Simulation summary

Ta substituting for Si at the coincidence interface of tetragonal MoSi2(110) with Ti-terminated TiN(111), most stable site, one solute atom per 0.71 nm², matched at 4:9 surface cells, rotated by 0.1°, TiN strained by 0.9% and 0.6%
functional: DFT-r2SCAN
remark: an idealized interface, with no sites tried inside the TiN
Voronoi volume of the Ta solute: 15.0 Å³